Simulation summary

## Sr(VO)2(PO4)2·4H2O (Cc, No. 9)
r2SCAN+U results
principal EFG component Vzz at the Sr site: 2.36 ×10²¹ V/m²
η of the EFG at Sr: 0.38
absolute value of the nuclear quadrupole coupling constant of strontium: 17.4 MHz
highest nuclear quadrupole resonance frequency of strontium: 2.86 MHz

## Rb4CaCd3Br12 (Im-3m, No. 229)
r2SCAN+rVV10 results
principal EFG component Vzz at the Rb site: 0.35 ×10²¹ V/m²
η of the EFG at Rb: 0.00
absolute value of the nuclear quadrupole coupling constant of rubidium: 1.11 MHz
highest nuclear quadrupole resonance frequency of rubidium: 0.557 MHz
principal EFG component Vzz at the Ca site: 0.00 ×10²¹ V/m²
principal EFG component Vzz at the Cd site: -1.97 ×10²¹ V/m²

## Mn2F7 (C2/c, No. 15)
r2SCAN+U+rVV10 results
principal EFG component Vzz at the Mn site: 1.64 ×10²¹ V/m²
η of the EFG at Mn: 0.81
absolute value of the nuclear quadrupole coupling constant of manganese: 13.1 MHz
highest nuclear quadrupole resonance frequency of manganese: 3.57 MHz

## Ba2GaTiTe5 (Cmc21, No. 36)
r2SCAN+rVV10 results
principal EFG component Vzz at the Ga site: -3.80 ×10²¹ V/m²
η of the EFG at Ga: 0.60
absolute value of the nuclear quadrupole coupling constant of gallium: 15.7 MHz
highest nuclear quadrupole resonance frequency of gallium: 8.32 MHz
principal EFG component Vzz at the Ti site: 5.96 ×10²¹ V/m²
η of the EFG at Ti: 0.20

## NaRuMo2O8 (C2/m, No. 12)
r2SCAN+U results
principal EFG component Vzz at the Na site: 0.70 ×10²¹ V/m²
η of the EFG at Na: 0.87
absolute value of the nuclear quadrupole coupling constant of sodium: 1.75 MHz
highest nuclear quadrupole resonance frequency of sodium: 0.978 MHz
principal EFG component Vzz at the Ru site: -19.1 ×10²¹ V/m²
η of the EFG at Ru: 0.00

## SrBi2SnS6 (R3)
r2SCAN+rVV10 results
principal EFG component Vzz at the Sr site: 2.84 ×10²¹ V/m²
η of the EFG at Sr: 0.00
absolute value of the nuclear quadrupole coupling constant of strontium: 21.0 MHz
highest nuclear quadrupole resonance frequency of strontium: 3.49 MHz
principal EFG component Vzz at the Sn site: -0.159 ×10²¹ V/m²
η of the EFG at Sn: 0.00

## BiAl2SbO8 (Cmmm, No. 65)
r2SCAN results
principal EFG component Vzz at the Bi site: -28.9 ×10²¹ V/m²
η of the EFG at Bi: 0.91
absolute value of the nuclear quadrupole coupling constant of bismuth: 295 MHz
highest nuclear quadrupole resonance frequency of bismuth: 45.7 MHz
principal EFG component Vzz at the Al site: 1.15 ×10²¹ V/m²
η of the EFG at Al: 0.64

## Y6PdSi2 (P-62m, No. 189)
r2SCAN results
principal EFG component Vzz at the Pd site: 10.6 ×10²¹ V/m²
η of the EFG at Pd: 0.00
absolute value of the nuclear quadrupole coupling constant of palladium: 170 MHz
highest nuclear quadrupole resonance frequency of palladium: 50.9 MHz
principal EFG component Vzz at the Si site: 1.09 ×10²¹ V/m²
η of the EFG at Si: 0.00

## ordered RbMg0.5Zn0.5Bi (Ibam, No. 72)
r2SCAN+rVV10 results
principal EFG component Vzz at the Rb site: 1.14 ×10²¹ V/m²
η of the EFG at Rb: 0.56
absolute value of the nuclear quadrupole coupling constant of rubidium: 3.69 MHz
highest nuclear quadrupole resonance frequency of rubidium: 1.94 MHz
principal EFG component Vzz at the Mg site: -0.32 ×10²¹ V/m²
η of the EFG at Mg: 0.10

## CrCmTeO6 (P-31c, No. 163)
r2SCAN+U results
principal EFG component Vzz at the Cr site: 0.98 ×10²¹ V/m²
η of the EFG at Cr: 0.00
absolute value of the nuclear quadrupole coupling constant of chromium: 3.56 MHz
highest nuclear quadrupole resonance frequency of chromium: 1.78 MHz
principal EFG component Vzz at the Te site: 3.01 ×10²¹ V/m²
η of the EFG at Te: 0.00

## BaSiF6 (R-3m, No. 166)
r2SCAN results
principal EFG component Vzz at the F site: 10.3 ×10²¹ V/m²
η of the EFG at F: 0.29

## Tm2O2S (P-3m1, No. 164)
r2SCAN results
principal EFG component Vzz at the O site: -1.71 ×10²¹ V/m²
η of the EFG at O: 0.00
absolute value of the nuclear quadrupole coupling constant of oxygen: 1.06 MHz
highest nuclear quadrupole resonance frequency of oxygen: 0.318 MHz
principal EFG component Vzz at the S site: 1.87 ×10²¹ V/m²
η of the EFG at S: 0.00

## Ra2MgPuO6 (Fm-3m, No. 225)
r2SCAN+U results
principal EFG component Vzz at the Ra site: 2.09 ×10²¹ V/m²
η of the EFG at Ra: 0.01
principal EFG component Vzz at the Mg site: 0.011 ×10²¹ V/m²
η of the EFG at Mg: 0.27
absolute value of the nuclear quadrupole coupling constant of magnesium: 0.054 MHz
highest nuclear quadrupole resonance frequency of magnesium: 0.016 MHz

## NbO2I (Pnma, No. 62)
r2SCAN+rVV10 results
principal EFG component Vzz at the Nb site: -14.1 ×10²¹ V/m²
η of the EFG at Nb: 0.93
absolute value of the nuclear quadrupole coupling constant of niobium: 109 MHz
highest nuclear quadrupole resonance frequency of niobium: 16.8 MHz
principal EFG component Vzz at the I site: -37.9 ×10²¹ V/m²
η of the EFG at I: 0.08

## SrCu7Zn5 (Imm2, No. 44)
r2SCAN results
principal EFG component Vzz at the Sr site: 3.59 ×10²¹ V/m²
η of the EFG at Sr: 0.14
absolute value of the nuclear quadrupole coupling constant of strontium: 26.5 MHz
highest nuclear quadrupole resonance frequency of strontium: 4.41 MHz

## TlBaMoF6 (P-31c, No. 163)
r2SCAN+U results
principal EFG component Vzz at the Tl site: 10.8 ×10²¹ V/m²
η of the EFG at Tl: 0.00
principal EFG component Vzz at the Ba site: 13.4 ×10²¹ V/m²
η of the EFG at Ba: 0.00
absolute value of the nuclear quadrupole coupling constant of barium: 76.7 MHz
highest nuclear quadrupole resonance frequency of barium: 38.3 MHz

## Sr2CeTi2O7 (I4/mmm, No. 139)
r2SCAN+U results
principal EFG component Vzz at the Sr site: -5.15 ×10²¹ V/m²
η of the EFG at Sr: 0.05
absolute value of the nuclear quadrupole coupling constant of strontium: 38.0 MHz
highest nuclear quadrupole resonance frequency of strontium: 6.33 MHz
principal EFG component Vzz at the Ti site: 2.66 ×10²¹ V/m²
η of the EFG at Ti: 0.41

## Y2Ni3CuP4 (P-4m2)
r2SCAN results
principal EFG component Vzz at the Y site: -0.65 ×10²¹ V/m²
η of the EFG at Y: 0.62
principal EFG component Vzz at the Cu site: 0.47 ×10²¹ V/m²
η of the EFG at Cu: 0.00
absolute value of the nuclear quadrupole coupling constant of copper: 2.49 MHz
highest nuclear quadrupole resonance frequency of copper: 1.24 MHz

## Y2ScIr2 (P4/mbm, No. 127)
r2SCAN results
principal EFG component Vzz at the Y site: -6.15 ×10²¹ V/m²
η of the EFG at Y: 0.87
principal EFG component Vzz at the Sc site: 5.40 ×10²¹ V/m²
η of the EFG at Sc: 0.00
absolute value of the nuclear quadrupole coupling constant of scandium: 28.7 MHz
highest nuclear quadrupole resonance frequency of scandium: 6.15 MHz

## hexagonal InGaO3 (P63/mmc)
r2SCAN results
principal EFG component Vzz at the In site: 8.24 ×10²¹ V/m²
η of the EFG at In: 0.00
absolute value of the nuclear quadrupole coupling constant of indium: 154 MHz
highest nuclear quadrupole resonance frequency of indium: 25.6 MHz
principal EFG component Vzz at the Ga site: -4.36 ×10²¹ V/m²
η of the EFG at Ga: 0.00

## ThCoSiC (P4/nmm, No. 129)
r2SCAN results
principal EFG component Vzz at the Th site: 2.53 ×10²¹ V/m²
η of the EFG at Th: 0.00
absolute value of the nuclear quadrupole coupling constant of thorium: 191 MHz
highest nuclear quadrupole resonance frequency of thorium: 57.2 MHz
principal EFG component Vzz at the Co site: -1.87 ×10²¹ V/m²
η of the EFG at Co: 0.00

## K4MnBr6 (R-3c, No. 167)
r2SCAN+U+rVV10 results
principal EFG component Vzz at the Mn site: -0.041 ×10²¹ V/m²
η of the EFG at Mn: 0.00
absolute value of the nuclear quadrupole coupling constant of manganese: 0.325 MHz
highest nuclear quadrupole resonance frequency of manganese: 0.098 MHz
principal EFG component Vzz at the Br site: 10.5 ×10²¹ V/m²
η of the EFG at Br: 0.26

## RbMnCl3·2H2O (P-1)
r2SCAN+U results
principal EFG component Vzz at the Rb site: 2.73 ×10²¹ V/m²
η of the EFG at Rb: 0.73
absolute value of the nuclear quadrupole coupling constant of rubidium: 8.80 MHz
highest nuclear quadrupole resonance frequency of rubidium: 4.78 MHz
principal EFG component Vzz at the Mn site: -1.73 ×10²¹ V/m²
η of the EFG at Mn: 0.37

## Ta3B2As (P63/mmc, No. 194)
r2SCAN results
principal EFG component Vzz at the B site: 0.26 ×10²¹ V/m²
η of the EFG at B: 0.00
absolute value of the nuclear quadrupole coupling constant of boron: 0.253 MHz
highest nuclear quadrupole resonance frequency of boron: 0.126 MHz
principal EFG component Vzz at the As site: -1.88 ×10²¹ V/m²
η of the EFG at As: 0.00